Simulation summary

| Crystal | System | Theory | Remark | Result |
|---|---|---|---|---|
| free pair of neutral indium and xenon atoms | lowest electronic state found, head-on collision, by centre-of-mass energy | scalar-relativistic ωB97M-V | not checked against measurements | distance of closest approach (at 1 eV) 2.649 Å; distance of closest approach (at 3 eV) 2.319 Å; distance of closest approach (at 10 eV) 1.948 Å; distance of closest approach (at 30 eV) 1.615 Å; distance of closest approach (at 100 eV) 1.274 Å; distance of closest approach (at 300 eV) 1.008 Å |
| an isolated pair of neutral Cr and Hg atoms | lowest electronic state found, head-on collision, by centre-of-mass energy | scalar-relativistic PBE0 | not checked against measurements | distance of closest approach (at 1 eV) 2.216 Å; distance of closest approach (at 3 eV) 2.003 Å; distance of closest approach (at 10 eV) 1.722 Å; distance of closest approach (at 30 eV) 1.439 Å; distance of closest approach (at 100 eV) 1.128 Å; distance of closest approach (at 300 eV) 0.878 Å |
| an isolated pair of neutral Zn and Ag atoms | lowest electronic state found, head-on collision, by centre-of-mass energy | scalar-relativistic LDA | not checked against measurements | distance of closest approach (at 1 eV) 1.904 Å; distance of closest approach (at 3 eV) 1.777 Å; distance of closest approach (at 10 eV) 1.574 Å; distance of closest approach (at 30 eV) 1.352 Å; distance of closest approach (at 100 eV) 1.096 Å; distance of closest approach (at 300 eV) 0.853 Å |
| free pair of neutral beryllium and gallium atoms | lowest electronic state found, head-on collision, by centre-of-mass energy | scalar-relativistic ωB97M-V | not checked against measurements | distance of closest approach (at 1 eV) 1.811 Å; distance of closest approach (at 3 eV) 1.583 Å; distance of closest approach (at 10 eV) 1.270 Å; distance of closest approach (at 30 eV) 0.969 Å; distance of closest approach (at 100 eV) 0.692 Å; distance of closest approach (at 300 eV) 0.4925 Å |
| an isolated pair of neutral Tc and Ag atoms | lowest electronic state found, head-on collision, by centre-of-mass energy | scalar-relativistic PBE0 | not checked against measurements | distance of closest approach (at 1000 eV) 0.694 Å; distance of closest approach (at 3000 eV) 0.4945 Å |
| free pair of neutral zinc and xenon atoms | lowest electronic state found, head-on collision, by centre-of-mass energy | scalar-relativistic Hartree-Fock | not checked against measurements | distance of closest approach (at 1 eV) 2.771 Å; distance of closest approach (at 3 eV) 2.269 Å; distance of closest approach (at 10 eV) 1.808 Å; distance of closest approach (at 30 eV) 1.462 Å; distance of closest approach (at 100 eV) 1.137 Å; distance of closest approach (at 300 eV) 0.892 Å |
| free pair of neutral bromine and technetium atoms | lowest electronic state found, head-on collision, by centre-of-mass energy | scalar-relativistic ωB97M-V | not checked against measurements | distance of closest approach (at 1 eV) 1.837 Å; distance of closest approach (at 3 eV) 1.763 Å; distance of closest approach (at 10 eV) 1.609 Å; distance of closest approach (at 30 eV) 1.397 Å; distance of closest approach (at 100 eV) 1.132 Å; distance of closest approach (at 300 eV) 0.888 Å |
| free pair of neutral argon and molybdenum atoms | lowest electronic state found, head-on collision, by centre-of-mass energy | scalar-relativistic r2SCAN | not checked against measurements | distance of closest approach (at 1 eV) 2.341 Å; distance of closest approach (at 3 eV) 2.021 Å; distance of closest approach (at 10 eV) 1.660 Å; distance of closest approach (at 30 eV) 1.363 Å; distance of closest approach (at 100 eV) 1.052 Å; distance of closest approach (at 300 eV) 0.807 Å |
| free pair of neutral palladium and cesium atoms | lowest electronic state found, head-on collision, by centre-of-mass energy | scalar-relativistic Hartree-Fock | not checked against measurements | distance of closest approach (at 1000 eV) 0.728 Å; distance of closest approach (at 3000 eV) 0.525 Å |
| free pair of neutral ruthenium and antimony atoms | lowest electronic state found, head-on collision, by centre-of-mass energy | scalar-relativistic LDA | not checked against measurements | distance of closest approach (at 1 eV) 1.845 Å; distance of closest approach (at 3 eV) 1.787 Å; distance of closest approach (at 10 eV) 1.654 Å; distance of closest approach (at 30 eV) 1.465 Å; distance of closest approach (at 100 eV) 1.210 Å; distance of closest approach (at 300 eV) 0.956 Å |
| free pair of neutral sodium and molybdenum atoms | lowest electronic state found, head-on collision, by centre-of-mass energy | scalar-relativistic Hartree-Fock | not checked against measurements | distance of closest approach (at 1 eV) 2.369 Å; distance of closest approach (at 3 eV) 1.998 Å; distance of closest approach (at 10 eV) 1.603 Å; distance of closest approach (at 30 eV) 1.293 Å; distance of closest approach (at 100 eV) 0.968 Å; distance of closest approach (at 300 eV) 0.702 Å |
| free pair of neutral manganese and mercury atoms | lowest electronic state found, head-on collision, by centre-of-mass energy | scalar-relativistic CCSD(T) | not checked against measurements | distance of closest approach (at 1 eV) 2.363 Å; distance of closest approach (at 3 eV) 2.073 Å; distance of closest approach (at 10 eV) 1.748 Å; distance of closest approach (at 30 eV) 1.455 Å; distance of closest approach (at 100 eV) 1.135 Å; distance of closest approach (at 300 eV) 0.881 Å |